Calculated properties

| Crystal | Case | Functional | Remark | Result |
|---|---|---|---|---|
| M-phase (P21/c) Hf0.5Zr0.5O2 (-101) film with 8 layers of metal ions and vacuum on both sides | Hf and Zr on alternating planes, each surface covered with 3 H2O per 35 Å² cell | LDA on r²SCAN+rVV10 geometries | the same calculation in r2SCAN+rVV10 missed its lab check | surface energy (mean of both faces, relative to the crystal and free H2O at 0 K) -0.7 J/m2; energy change from the bare film (per H2O taken up, negative if favorable) -1.648 eV |
| M-phase (P21/c) HfO2 (111) film with 6 layers of metal ions and vacuum on both sides | nothing adsorbed on either face | r²SCAN on r²SCAN+rVV10 geometries | not checked against measurements | surface energy (mean of both faces) 1.5 J/m2; energy relative to the bulk monoclinic (P21/c) phase 376.1 meV per cation; magnitude of the difference between its faces' vacuum levels 0.00 eV |